[LDA on r2SCAN+rVV10 geometries] a free-standing (010) film of 6 cation layers cut from polar orthorhombic (Pca21) HfO2, polar axis c, at +1.5% biaxial strain, bare (remark: not checked against measurements; it may have no barrier to the lower form; only metastable): surface energy (mean of both faces, relative to the equally strained crystal) = 2.03 J m-2, total energy referenced to the zero-strain bulk monoclinic phase (space group P21/c) = 661.7 meV per cation, absolute vacuum-level difference between the two surfaces = 0.00 eV
[LDA on r2SCAN+rVV10 geometries] a free-standing (010) film of 6 cation layers cut from polar orthorhombic (Pca21) ZrO2, polar axis c, 1×2 cell, bare (remark: not checked against measurements): surface energy (mean of both faces) = 1.95 J m-2, energy above the bulk monoclinic (P21/c) polymorph = 583.9 meV per cation, parent bulk phase energy with the monoclinic (P21/c) bulk set to zero = 40.1 meV per cation, absolute vacuum-level difference between the two surfaces = 0.65 eV
[one-shot HSE06 on r2SCAN+rVV10 orbitals and geometries] substrate-free Hf0.5Zr0.5O2 film 8 cation layers thick, cut parallel to the (011) plane of the monoclinic P21/c crystal, Hf and Zr in alternate planes, at +3% biaxial strain, bare (remark: not checked against measurements): surface energy (mean of both faces, relative to the equally strained crystal) = 1.41 J m-2, total energy referenced to the zero-strain bulk monoclinic phase (space group P21/c) = 490.2 meV per cation, total energy of the uncleaved crystal at matching strain relative to that of undeformed monoclinic bulk (space group P21/c) = 52.5 meV per cation